{"compound": "orthorhombic AlCuSeTe", "space_group": "I2_12_12_1, no. 24", "method": "DFT (r2SCAN)", "density [g/cm³]": 5.044, "mean distance to the nearest neighbour [Å]": 2.474, "lattice constant a [Å]": 5.830, "lattice constant b [Å]": 5.835, "lattice constant c [Å]": 11.50, "mean distance from Se to its 4 nearest neighbours [Å]": 2.449}
{"compound": "rhombohedral KB2BiO6", "space_group": "R-3, no. 148", "method": "DFT (r2SCAN)", "density [g/cm³]": 4.513, "mean distance to the nearest neighbour [Å]": 1.583, "lattice constant a [Å]": 4.990, "lattice constant c [Å]": 18.72, "mean distance from the Bi site to its 6 nearest neighbours [Å]": 2.107}